According to PW91, CuAu-ordered AlGaN2 in P-4m2 (remark: doubtful: it includes the strain energy of another functional's geometry) has an energy of mixing from GaN and AlN in the F-43m structure of 2.367 meV/atom. According to PET-OMAD-S (machine-learned potential), the aluminum gallium nitride Al3GaN4 in P-43m, no. 215 has an energy of mixing from GaN and AlN in the F-43m structure of -2.099 meV/atom.